## α-Al2O3 (R-3c), Te on O's site, net spin 0 μB at charge +2 and 1 μB at charge +1
HSE results
mass-weighted structural difference ΔQ = (Σ m_i ΔR_i²)^½ between charge states +2 and +1: 2.60 amu^½ Å
largest single-atom relaxation between charge states +2 and +1: 0.24 Å